Task: estimate the vdW-DF2 result for α-Al$_2$O$_3$.
Answer: computed largest energy gap near the Fermi level 6.708 eV and computed energy separation between the highest filled and lowest empty states 6.708 eV
When it is measured, the band gap is 8.8 eV (α (sapphire)).

Task: estimate the HSEsol result for a (10-10) film of Mn3Sn (about 9 Å thick, with Pb for the outermost Sn) (remark: doubtful: the result may owe much to the strain of another method's geometry).
Answer: electron work function 4.4 eV

Task: estimate the LDA result for a neutral Se vacancy (site 3 of 3) in a sheet of Hf2Pt2S3Se5 (36-atom cell) (remark: doubtful).
Answer: conduction band minimum below the vacuum level 5.6 eV

Q: What does revM11 give for Rb substituting for Cs in Cs2Sb2Al2O7 (space group P-3m1) (1 in 6)?
A: The computed largest energy gap near the Fermi level is 9.794 eV and the computed energy separation between the highest filled and lowest empty states is 9.794 eV.

Q: What does HSE06 give for the FeCo$_4$(110) surface (space group #87) (thickness t = 4.4 Å) (remark: doubtful: the run may have ended in a false, metastable or unconverged electronic or spin state)?
A: The electron work function is 3.9 eV.

Q: What does r2SCAN+D3(BJ)-ATM give for a neutral vanadium-on-Ag antisite defect (site 1 of 2) in VPd$_{12}$Ag$_3$ (space group #123) (32-site supercell)?
A: The spin polarisation of the electronic states near the Fermi level is 19.21 % and the largest atomic spin magnetic moment is 1.863 μ_B.

Q: What does r2SCAN give for a substitutional Hf impurity at the Nb site (site 5 of 7) in Nb$_{13}$Pd$_3$ (space group #38) (site fraction 1/26)?
A: The cell parameter a is 6.628 Å, the b-axis lattice constant is 9.260 Å, the lattice constant c is 9.136 Å, the average nearest-neighbor distance at the 14-coordinate dopant site is 3.038 Å and the atomic volume change ΔΩ/Ω$_0$ is 0.533 %.

Q: What does r2SCAN give for the BaY$_2$NiO$_5$(100) surface (space group #71) (thickness t = 5.6 Å) (remark: not the ground state)?
A: The ionisation energy is 3.8 eV.

Task: estimate the HSE06 result for a substitutional Co impurity at the Pt site in Mg$_6$PtIn$_2$ (space group #157) (site fraction 1/6).
Answer: mean density of states in a window of roughly ±0.4 eV centred on E$_F$ 0.312 states/eV per atom

Q: What does r2SCAN give for the Mg$_2$PtPd$_3$(010) surface (space group #65) (thickness t = 12.1 Å)?
A: The electron work function is 4.5 eV.

Q: What does MACE-MPA-0 (machine-learned potential) give for Fe4Al3 (space group I4/mmm)?
A: The lowest Γ-point phonon frequency excluding acoustic modes (imaginary reported as negative) is 124.0 cm-1.

Task: estimate the PBEsol result for InB$_3$N$_4$ (space group #156).
Answer: mean density of states in a window of roughly ±0.2 eV centred on E$_F$ 0.144 states/eV per atom, G$_{Hill}$ 151.4 GPa, polycrystalline Young's modulus (Hill) 381.0 GPa, elastic modulus C$_{11}$ 435.4 GPa, elastic modulus C$_{12}$ 102.5 GPa and elastic modulus C$_{13}$ 185.0 GPa

Q: What does PBEsol give for a substitutional Au impurity at the Hg site (next to 2 Se and 2 Te) in Hg$_3$SeTe$_2$ (space group #44) (site fraction 1/15)?
A: The substitution energy E$_{sub}$ is 0.7 eV.

Task: estimate the PBEsol+DMFT result for Cu substituting for Ni in SrVNiAs2 (space group I-4m2) (1 in 5).
Answer: largest long-lived d-shell local moment in the paramagnetic state 1.096 μ_B and maximum equal-time d-shell moment 2.170 μ_B

Q: What does r2SCAN give for AgCu$_2$Ga$_2$ (space group #127)?
A: The cell parameter a is 7.247 Å and the lattice constant c is 2.743 Å.

Q: What does r2SCAN+SOC give for the Zr$_4$AuGa(101) surface (space group #124) (thickness t = 8.4 Å)?
A: The computed band gap is 0.0 eV.